Calculated properties

[Boltzmann equation in the hybrid HSE06, with Mg's mass set to 112.4] monoclinic magnesium tetraphosphide (P2_1/c), temperature: 300, grain: 20, mass of: Mg, mass: 112.4: wave-like tunneling fraction of κL at 300 K from the HSE06 Boltzmann transport equation with one element's atomic mass altered = 1.71 %, 4ph share of the total scattering rate of heat-carrying phonons at 300 K (HSE06 phonon BTE, mass substitution on one element) = 12.6 %, phonon mean free path at 50% cumulative lattice thermal conductivity at 300 K (BTE, HSE06, one element's mass changed) = 98.4 nm, lattice thermal conductivity along the a axis at 300 K from the Boltzmann transport equation using HSE06, with the mass of one element altered = 4.19 W/m·K, HSE06 phonon thermal conductivity in the b direction at 300 K from Boltzmann transport theory with one element's mass artificially altered = 5.02 W/m·K, c-axis lattice thermal conductivity κl at T = 300 K from Boltzmann transport with the HSE06 hybrid functional and a modified mass for one element = 5.20 W/m·K
[Boltzmann equation in the hybrid HSE06, with Mg's mass set to 112.4] cubic ordered Mg0.25Zn0.75O (P-43m), temperature: 300, mass of: Mg, mass: 112.4: wave-like tunneling fraction of κL at 300 K from the HSE06 Boltzmann transport equation with one element's atomic mass altered = 1.00 %, 4ph share of the total scattering rate of heat-carrying phonons at 300 K (HSE06 phonon BTE, mass substitution on one element) = 7.8 %, phonon mean free path at 50% cumulative lattice thermal conductivity at 300 K (BTE, HSE06, one element's mass changed) = 138.5 nm, lattice thermal conductivity along the a axis at 300 K from the Boltzmann transport equation using HSE06, with the mass of one element altered = 43.88 W/m·K, HSE06 phonon thermal conductivity in the b direction at 300 K from Boltzmann transport theory with one element's mass artificially altered = 43.88 W/m·K, c-axis lattice thermal conductivity κl at T = 300 K from Boltzmann transport with the HSE06 hybrid functional and a modified mass for one element = 43.88 W/m·K
[Boltzmann equation in the hybrid HSE06, with Sb's mass set to 45] double perovskite LiLa2SbO6, temperature: 300, mass of: Sb, mass: 45.0: wave-like tunneling fraction of κL at 300 K from the HSE06 Boltzmann transport equation with one element's atomic mass altered = 19.56 %, 4ph share of the total scattering rate of heat-carrying phonons at 300 K (HSE06 phonon BTE, mass substitution on one element) = 10.4 %, phonon mean free path at 50% cumulative lattice thermal conductivity at 300 K (BTE, HSE06, one element's mass changed) = 20.6 nm, lattice thermal conductivity along the a axis at 300 K from the Boltzmann transport equation using HSE06, with the mass of one element altered = 2.35 W/m·K, HSE06 phonon thermal conductivity in the b direction at 300 K from Boltzmann transport theory with one element's mass artificially altered = 1.78 W/m·K, c-axis lattice thermal conductivity κl at T = 300 K from Boltzmann transport with the HSE06 hybrid functional and a modified mass for one element = 2.35 W/m·K
[Boltzmann equation in the hybrid HSE06, with Zn's mass set to 24.3] ilmenite-type zinc metagermanate, temperature: 300, mass of: Zn, mass: 24.3: wave-like tunneling fraction of κL at 300 K from the HSE06 Boltzmann transport equation with one element's atomic mass altered = 4.24 %, 4ph share of the total scattering rate of heat-carrying phonons at 300 K (HSE06 phonon BTE, mass substitution on one element) = 8.7 %, phonon mean free path at 50% cumulative lattice thermal conductivity at 300 K (BTE, HSE06, one element's mass changed) = 35.8 nm, lattice thermal conductivity along the a axis at 300 K from the Boltzmann transport equation using HSE06, with the mass of one element altered = 13.47 W/m·K, HSE06 phonon thermal conductivity in the b direction at 300 K from Boltzmann transport theory with one element's mass artificially altered = 13.47 W/m·K, c-axis lattice thermal conductivity κl at T = 300 K from Boltzmann transport with the HSE06 hybrid functional and a modified mass for one element = 8.17 W/m·K
[Boltzmann equation in the hybrid HSE06, with Mg's mass set to 137.3] rhombohedral Mg2InTaO6 (R3), temperature: 300, mass of: Mg, mass: 137.3: wave-like tunneling fraction of κL at 300 K from the HSE06 Boltzmann transport equation with one element's atomic mass altered = 4.52 %, 4ph share of the total scattering rate of heat-carrying phonons at 300 K (HSE06 phonon BTE, mass substitution on one element) = 5.8 %, phonon mean free path at 50% cumulative lattice thermal conductivity at 300 K (BTE, HSE06, one element's mass changed) = 77.6 nm, lattice thermal conductivity along the a axis at 300 K from the Boltzmann transport equation using HSE06, with the mass of one element altered = 7.48 W/m·K, HSE06 phonon thermal conductivity in the b direction at 300 K from Boltzmann transport theory with one element's mass artificially altered = 7.48 W/m·K, c-axis lattice thermal conductivity κl at T = 300 K from Boltzmann transport with the HSE06 hybrid functional and a modified mass for one element = 8.16 W/m·K
[Boltzmann equation in the hybrid HSE06, with K's mass set to 156] monoclinic KNd2NbO6 (C2/m), temperature: 300, mass of: K, mass: 156.0: wave-like tunneling fraction of κL at 300 K from the HSE06 Boltzmann transport equation with one element's atomic mass altered = 11.78 %, 4ph share of the total scattering rate of heat-carrying phonons at 300 K (HSE06 phonon BTE, mass substitution on one element) = 6.6 %, phonon mean free path at 50% cumulative lattice thermal conductivity at 300 K (BTE, HSE06, one element's mass changed) = 52.2 nm, lattice thermal conductivity along the a axis at 300 K from the Boltzmann transport equation using HSE06, with the mass of one element altered = 2.92 W/m·K, HSE06 phonon thermal conductivity in the b direction at 300 K from Boltzmann transport theory with one element's mass artificially altered = 3.74 W/m·K, c-axis lattice thermal conductivity κl at T = 300 K from Boltzmann transport with the HSE06 hybrid functional and a modified mass for one element = 2.72 W/m·K
[Boltzmann equation in the hybrid HSE06, with Cd's mass set to 65.4] columbite-type cadmium metatantalate, temperature: 300, mass of: Cd, mass: 65.4: wave-like tunneling fraction of κL at 300 K from the HSE06 Boltzmann transport equation with one element's atomic mass altered = 16.24 %, 4ph share of the total scattering rate of heat-carrying phonons at 300 K (HSE06 phonon BTE, mass substitution on one element) = 6.8 %, phonon mean free path at 50% cumulative lattice thermal conductivity at 300 K (BTE, HSE06, one element's mass changed) = 26.5 nm, lattice thermal conductivity along the a axis at 300 K from the Boltzmann transport equation using HSE06, with the mass of one element altered = 3.63 W/m·K, HSE06 phonon thermal conductivity in the b direction at 300 K from Boltzmann transport theory with one element's mass artificially altered = 3.19 W/m·K, c-axis lattice thermal conductivity κl at T = 300 K from Boltzmann transport with the HSE06 hybrid functional and a modified mass for one element = 4.72 W/m·K
[Boltzmann equation in the hybrid HSE06, with Ba's mass set to 23] BaGa(BO3)F2 (P63/m), temperature: 300, mass of: Ba, mass: 23.0: wave-like tunneling fraction of κL at 300 K from the HSE06 Boltzmann transport equation with one element's atomic mass altered = 14.19 %, 4ph share of the total scattering rate of heat-carrying phonons at 300 K (HSE06 phonon BTE, mass substitution on one element) = 11.8 %, phonon mean free path at 50% cumulative lattice thermal conductivity at 300 K (BTE, HSE06, one element's mass changed) = 14.4 nm, lattice thermal conductivity along the a axis at 300 K from the Boltzmann transport equation using HSE06, with the mass of one element altered = 2.21 W/m·K, HSE06 phonon thermal conductivity in the b direction at 300 K from Boltzmann transport theory with one element's mass artificially altered = 2.21 W/m·K, c-axis lattice thermal conductivity κl at T = 300 K from Boltzmann transport with the HSE06 hybrid functional and a modified mass for one element = 2.10 W/m·K
[Boltzmann equation in the hybrid HSE06, with N's mass set to 100] orthorhombic Zn2TaN3 (Cmc2_1), temperature: 300, grain: 50, mass of: N, mass: 100.0: wave-like tunneling fraction of κL at 300 K from the HSE06 Boltzmann transport equation with one element's atomic mass altered = 1.00 %, 4ph share of the total scattering rate of heat-carrying phonons at 300 K (HSE06 phonon BTE, mass substitution on one element) = 7.3 %, phonon mean free path at 50% cumulative lattice thermal conductivity at 300 K (BTE, HSE06, one element's mass changed) = 56.9 nm, lattice thermal conductivity along the a axis at 300 K from the Boltzmann transport equation using HSE06, with the mass of one element altered = 13.52 W/m·K, HSE06 phonon thermal conductivity in the b direction at 300 K from Boltzmann transport theory with one element's mass artificially altered = 14.32 W/m·K, c-axis lattice thermal conductivity κl at T = 300 K from Boltzmann transport with the HSE06 hybrid functional and a modified mass for one element = 18.81 W/m·K
[Boltzmann equation in the hybrid HSE06, with O's mass set to 64] monoclinic Ga2Si2O7 (C2/c), temperature: 300, mass of: O, mass: 64.0: wave-like tunneling fraction of κL at 300 K from the HSE06 Boltzmann transport equation with one element's atomic mass altered = 5.96 %, 4ph share of the total scattering rate of heat-carrying phonons at 300 K (HSE06 phonon BTE, mass substitution on one element) = 10.8 %, phonon mean free path at 50% cumulative lattice thermal conductivity at 300 K (BTE, HSE06, one element's mass changed) = 79.7 nm, lattice thermal conductivity along the a axis at 300 K from the Boltzmann transport equation using HSE06, with the mass of one element altered = 6.46 W/m·K, HSE06 phonon thermal conductivity in the b direction at 300 K from Boltzmann transport theory with one element's mass artificially altered = 6.24 W/m·K, c-axis lattice thermal conductivity κl at T = 300 K from Boltzmann transport with the HSE06 hybrid functional and a modified mass for one element = 7.89 W/m·K
[Boltzmann equation in the hybrid HSE06, with Ti's mass set to 118.7] tetragonal TiSn2O6 (P4_2/mnm), temperature: 300, mass of: Ti, mass: 118.7: wave-like tunneling fraction of κL at 300 K from the HSE06 Boltzmann transport equation with one element's atomic mass altered = 3.22 %, 4ph share of the total scattering rate of heat-carrying phonons at 300 K (HSE06 phonon BTE, mass substitution on one element) = 4.8 %, phonon mean free path at 50% cumulative lattice thermal conductivity at 300 K (BTE, HSE06, one element's mass changed) = 49.2 nm, lattice thermal conductivity along the a axis at 300 K from the Boltzmann transport equation using HSE06, with the mass of one element altered = 18.25 W/m·K, HSE06 phonon thermal conductivity in the b direction at 300 K from Boltzmann transport theory with one element's mass artificially altered = 18.25 W/m·K, c-axis lattice thermal conductivity κl at T = 300 K from Boltzmann transport with the HSE06 hybrid functional and a modified mass for one element = 22.74 W/m·K
[Boltzmann equation in the hybrid HSE06, with Cu's mass set to 107.9] tetragonal CuGa5Se8 (P-42m), temperature: 300, mass of: Cu, mass: 107.9: wave-like tunneling fraction of κL at 300 K from the HSE06 Boltzmann transport equation with one element's atomic mass altered = 2.57 %, 4ph share of the total scattering rate of heat-carrying phonons at 300 K (HSE06 phonon BTE, mass substitution on one element) = 9.1 %, phonon mean free path at 50% cumulative lattice thermal conductivity at 300 K (BTE, HSE06, one element's mass changed) = 95.0 nm, lattice thermal conductivity along the a axis at 300 K from the Boltzmann transport equation using HSE06, with the mass of one element altered = 5.68 W/m·K, HSE06 phonon thermal conductivity in the b direction at 300 K from Boltzmann transport theory with one element's mass artificially altered = 5.68 W/m·K, c-axis lattice thermal conductivity κl at T = 300 K from Boltzmann transport with the HSE06 hybrid functional and a modified mass for one element = 3.30 W/m·K
[Boltzmann equation in the hybrid HSE06, with Mg's mass set to 65.4] orthorhombic Mg2ZnS3 (Cmc2_1), temperature: 300, mass of: Mg, mass: 65.4: wave-like tunneling fraction of κL at 300 K from the HSE06 Boltzmann transport equation with one element's atomic mass altered = 1.00 %, 4ph share of the total scattering rate of heat-carrying phonons at 300 K (HSE06 phonon BTE, mass substitution on one element) = 17.0 %, phonon mean free path at 50% cumulative lattice thermal conductivity at 300 K (BTE, HSE06, one element's mass changed) = 244.7 nm, lattice thermal conductivity along the a axis at 300 K from the Boltzmann transport equation using HSE06, with the mass of one element altered = 21.70 W/m·K, HSE06 phonon thermal conductivity in the b direction at 300 K from Boltzmann transport theory with one element's mass artificially altered = 24.03 W/m·K, c-axis lattice thermal conductivity κl at T = 300 K from Boltzmann transport with the HSE06 hybrid functional and a modified mass for one element = 23.01 W/m·K
[Boltzmann equation in the hybrid HSE06, with Zn's mass set to 200.6] stannite CuZn2InS4 (I-42m), temperature: 300, mass of: Zn, mass: 200.6: wave-like tunneling fraction of κL at 300 K from the HSE06 Boltzmann transport equation with one element's atomic mass altered = 0.85 %, 4ph share of the total scattering rate of heat-carrying phonons at 300 K (HSE06 phonon BTE, mass substitution on one element) = 15.5 %, phonon mean free path at 50% cumulative lattice thermal conductivity at 300 K (BTE, HSE06, one element's mass changed) = 283.9 nm, lattice thermal conductivity along the a axis at 300 K from the Boltzmann transport equation using HSE06, with the mass of one element altered = 11.49 W/m·K, HSE06 phonon thermal conductivity in the b direction at 300 K from Boltzmann transport theory with one element's mass artificially altered = 11.49 W/m·K, c-axis lattice thermal conductivity κl at T = 300 K from Boltzmann transport with the HSE06 hybrid functional and a modified mass for one element = 10.93 W/m·K
[Boltzmann equation in the hybrid HSE06, with Li's mass set to 23] orthorhombic lithium gallium oxide (Pna2_1), temperature: 300, mass of: Li, mass: 23.0: wave-like tunneling fraction of κL at 300 K from the HSE06 Boltzmann transport equation with one element's atomic mass altered = 2.31 %, 4ph share of the total scattering rate of heat-carrying phonons at 300 K (HSE06 phonon BTE, mass substitution on one element) = 4.7 %, phonon mean free path at 50% cumulative lattice thermal conductivity at 300 K (BTE, HSE06, one element's mass changed) = 66.4 nm, lattice thermal conductivity along the a axis at 300 K from the Boltzmann transport equation using HSE06, with the mass of one element altered = 14.50 W/m·K, HSE06 phonon thermal conductivity in the b direction at 300 K from Boltzmann transport theory with one element's mass artificially altered = 13.21 W/m·K, c-axis lattice thermal conductivity κl at T = 300 K from Boltzmann transport with the HSE06 hybrid functional and a modified mass for one element = 15.70 W/m·K
[Boltzmann equation in the hybrid HSE06, with Sr's mass set to 40.1] orthorhombic SrAlO(BO3) (Cccm), temperature: 300, mass of: Sr, mass: 40.1: wave-like tunneling fraction of κL at 300 K from the HSE06 Boltzmann transport equation with one element's atomic mass altered = 20.69 %, 4ph share of the total scattering rate of heat-carrying phonons at 300 K (HSE06 phonon BTE, mass substitution on one element) = 25.9 %, phonon mean free path at 50% cumulative lattice thermal conductivity at 300 K (BTE, HSE06, one element's mass changed) = 5.2 nm, lattice thermal conductivity along the a axis at 300 K from the Boltzmann transport equation using HSE06, with the mass of one element altered = 2.10 W/m·K, HSE06 phonon thermal conductivity in the b direction at 300 K from Boltzmann transport theory with one element's mass artificially altered = 1.34 W/m·K, c-axis lattice thermal conductivity κl at T = 300 K from Boltzmann transport with the HSE06 hybrid functional and a modified mass for one element = 3.47 W/m·K
[Boltzmann equation in the hybrid HSE06, with Ba's mass set to 87.6] BaCu2GeS4 (P3121), temperature: 300, mass of: Ba, mass: 87.6: wave-like tunneling fraction of κL at 300 K from the HSE06 Boltzmann transport equation with one element's atomic mass altered = 14.54 %, 4ph share of the total scattering rate of heat-carrying phonons at 300 K (HSE06 phonon BTE, mass substitution on one element) = 9.8 %, phonon mean free path at 50% cumulative lattice thermal conductivity at 300 K (BTE, HSE06, one element's mass changed) = 41.4 nm, lattice thermal conductivity along the a axis at 300 K from the Boltzmann transport equation using HSE06, with the mass of one element altered = 1.54 W/m·K, HSE06 phonon thermal conductivity in the b direction at 300 K from Boltzmann transport theory with one element's mass artificially altered = 1.54 W/m·K, c-axis lattice thermal conductivity κl at T = 300 K from Boltzmann transport with the HSE06 hybrid functional and a modified mass for one element = 1.39 W/m·K
[Boltzmann equation in the hybrid HSE06, with Al's mass set to 181] monoclinic Ca3AlN3 (P2_1/c), temperature: 300, mass of: Al, mass: 181.0: wave-like tunneling fraction of κL at 300 K from the HSE06 Boltzmann transport equation with one element's atomic mass altered = 17.49 %, 4ph share of the total scattering rate of heat-carrying phonons at 300 K (HSE06 phonon BTE, mass substitution on one element) = 8.6 %, phonon mean free path at 50% cumulative lattice thermal conductivity at 300 K (BTE, HSE06, one element's mass changed) = 28.9 nm, lattice thermal conductivity along the a axis at 300 K from the Boltzmann transport equation using HSE06, with the mass of one element altered = 3.30 W/m·K, HSE06 phonon thermal conductivity in the b direction at 300 K from Boltzmann transport theory with one element's mass artificially altered = 3.28 W/m·K, c-axis lattice thermal conductivity κl at T = 300 K from Boltzmann transport with the HSE06 hybrid functional and a modified mass for one element = 3.45 W/m·K
[Boltzmann equation in the hybrid HSE06, with Mg's mass set to 65.4] ilmenite-type MgSnO3 (R-3), temperature: 300, mass of: Mg, mass: 65.4: wave-like tunneling fraction of κL at 300 K from the HSE06 Boltzmann transport equation with one element's atomic mass altered = 2.45 %, 4ph share of the total scattering rate of heat-carrying phonons at 300 K (HSE06 phonon BTE, mass substitution on one element) = 5.3 %, phonon mean free path at 50% cumulative lattice thermal conductivity at 300 K (BTE, HSE06, one element's mass changed) = 83.7 nm, lattice thermal conductivity along the a axis at 300 K from the Boltzmann transport equation using HSE06, with the mass of one element altered = 11.67 W/m·K, HSE06 phonon thermal conductivity in the b direction at 300 K from Boltzmann transport theory with one element's mass artificially altered = 11.67 W/m·K, c-axis lattice thermal conductivity κl at T = 300 K from Boltzmann transport with the HSE06 hybrid functional and a modified mass for one element = 10.57 W/m·K
[Boltzmann equation in the hybrid HSE06, with Li's mass set to 28] RbLiSe (P4/nmm), temperature: 300, mass of: Li, mass: 28.0: wave-like tunneling fraction of κL at 300 K from the HSE06 Boltzmann transport equation with one element's atomic mass altered = 6.92 %, 4ph share of the total scattering rate of heat-carrying phonons at 300 K (HSE06 phonon BTE, mass substitution on one element) = 11.6 %, phonon mean free path at 50% cumulative lattice thermal conductivity at 300 K (BTE, HSE06, one element's mass changed) = 8.1 nm, lattice thermal conductivity along the a axis at 300 K from the Boltzmann transport equation using HSE06, with the mass of one element altered = 1.62 W/m·K, HSE06 phonon thermal conductivity in the b direction at 300 K from Boltzmann transport theory with one element's mass artificially altered = 1.62 W/m·K, c-axis lattice thermal conductivity κl at T = 300 K from Boltzmann transport with the HSE06 hybrid functional and a modified mass for one element = 0.88 W/m·K
[Boltzmann equation in the hybrid HSE06, with Se's mass set to 32.1] orthorhombic La4O4Se2S (Amm2), temperature: 300, mass of: Se, mass: 32.1: wave-like tunneling fraction of κL at 300 K from the HSE06 Boltzmann transport equation with one element's atomic mass altered = 5.53 %, 4ph share of the total scattering rate of heat-carrying phonons at 300 K (HSE06 phonon BTE, mass substitution on one element) = 6.5 %, phonon mean free path at 50% cumulative lattice thermal conductivity at 300 K (BTE, HSE06, one element's mass changed) = 20.4 nm, lattice thermal conductivity along the a axis at 300 K from the Boltzmann transport equation using HSE06, with the mass of one element altered = 4.59 W/m·K, HSE06 phonon thermal conductivity in the b direction at 300 K from Boltzmann transport theory with one element's mass artificially altered = 6.02 W/m·K, c-axis lattice thermal conductivity κl at T = 300 K from Boltzmann transport with the HSE06 hybrid functional and a modified mass for one element = 2.40 W/m·K
[Boltzmann equation in the hybrid HSE06, with Ge's mass set to 118.7] cubic PtGeTe (P2_13), temperature: 300, mass of: Ge, mass: 118.7: wave-like tunneling fraction of κL at 300 K from the HSE06 Boltzmann transport equation with one element's atomic mass altered = 0.52 %, 4ph share of the total scattering rate of heat-carrying phonons at 300 K (HSE06 phonon BTE, mass substitution on one element) = 3.6 %, phonon mean free path at 50% cumulative lattice thermal conductivity at 300 K (BTE, HSE06, one element's mass changed) = 123.5 nm, lattice thermal conductivity along the a axis at 300 K from the Boltzmann transport equation using HSE06, with the mass of one element altered = 15.53 W/m·K, HSE06 phonon thermal conductivity in the b direction at 300 K from Boltzmann transport theory with one element's mass artificially altered = 15.53 W/m·K, c-axis lattice thermal conductivity κl at T = 300 K from Boltzmann transport with the HSE06 hybrid functional and a modified mass for one element = 15.53 W/m·K
[Boltzmann equation in the hybrid HSE06, with Si's mass set to 72.6] orthorhombic LS2 (Ccc2), temperature: 300, mass of: Si, mass: 72.6: wave-like tunneling fraction of κL at 300 K from the HSE06 Boltzmann transport equation with one element's atomic mass altered = 6.42 %, 4ph share of the total scattering rate of heat-carrying phonons at 300 K (HSE06 phonon BTE, mass substitution on one element) = 12.6 %, phonon mean free path at 50% cumulative lattice thermal conductivity at 300 K (BTE, HSE06, one element's mass changed) = 73.1 nm, lattice thermal conductivity along the a axis at 300 K from the Boltzmann transport equation using HSE06, with the mass of one element altered = 7.86 W/m·K, HSE06 phonon thermal conductivity in the b direction at 300 K from Boltzmann transport theory with one element's mass artificially altered = 6.24 W/m·K, c-axis lattice thermal conductivity κl at T = 300 K from Boltzmann transport with the HSE06 hybrid functional and a modified mass for one element = 10.92 W/m·K
[Boltzmann equation in the hybrid HSE06, with C's mass set to 32] tetragonal Al2CS (I-42d), temperature: 300, mass of: C, mass: 32.0: wave-like tunneling fraction of κL at 300 K from the HSE06 Boltzmann transport equation with one element's atomic mass altered = 0.64 %, 4ph share of the total scattering rate of heat-carrying phonons at 300 K (HSE06 phonon BTE, mass substitution on one element) = 4.6 %, phonon mean free path at 50% cumulative lattice thermal conductivity at 300 K (BTE, HSE06, one element's mass changed) = 107.0 nm, lattice thermal conductivity along the a axis at 300 K from the Boltzmann transport equation using HSE06, with the mass of one element altered = 53.46 W/m·K, HSE06 phonon thermal conductivity in the b direction at 300 K from Boltzmann transport theory with one element's mass artificially altered = 53.46 W/m·K, c-axis lattice thermal conductivity κl at T = 300 K from Boltzmann transport with the HSE06 hybrid functional and a modified mass for one element = 61.90 W/m·K